{"formula": "quartz (silicon dioxide)", "sg": "P3₂21, no. 154", "case": "Oᵢ–Oᵢ center, charge +1, C1 but nearly C2 symmetry, local vibrational mode: the only one, mainly a stretch of O-O", "xc": "HSE06 at r2SCAN's lattice", "remark": "its lab check passed, but had no case like this", "mode frequency (harmonic) [cm-1]": 1881}
{"formula": "clean Si(001)-(2×1) surface", "case": "band of the bend of SiH bonded to C and two Si (mixed with the skeletal bend at C bonded to four Si; C-Si stretch of SiH bonded to C and two Cl; the higher in wavenumber of 2 such; one mode per cell) at the reacting site after the step SiH2Cl2(g) → SiHCl2* + H* (at the two atoms of one dimer (bare Si and bare C)), 2.4 nm² per periodic cell", "xc": "rev-vdW-DF2", "remark": "the product may have lower forms", "harmonic normal-mode frequency [cm-1]": 714}
{"formula": "β-Si3N4", "sg": "P63/m", "case": "Ge on Si's site next to interstitial H, charge -1, Cs symmetry, local vibrational mode: the highest of 2, mainly a stretch of N-H", "xc": "PBEsol at r2SCAN's lattice", "mode frequency (harmonic) [cm-1]": 3373}